AlAs/AlAs0.75Sb0.25 on AlAs(001)
functional: HSE06 + SOC
conduction band offset (second layer relative to the first layer): -0.0549 eV
valence band offset (first layer relative to the second layer): -0.507 eV
theoretical bandgap of the first layer: 1.99 eV
theoretical bandgap of the second layer: 1.43 eV

SrY₂O₄(100)/Gd₃BiO₃(001)
functional: r²SCAN+rVV10
work of separation per unit area: 1.15 J m⁻²
minimum interfacial distance: 2.27 Å
interface dipole Δ: -1.68 eV

CF/BiITe bilayer
functional: HSE06 with r²SCAN's spin-orbit shift
theoretical bandgap of the bottom layer: 1.17 eV
theoretical bandgap of the top layer: 4.91 eV

PrCd(110)/KF(100), fit 2
functional: r²SCAN+rVV10
remark: this method failed a lab check: work of separation
work of separation per unit area: 0.507 J m⁻²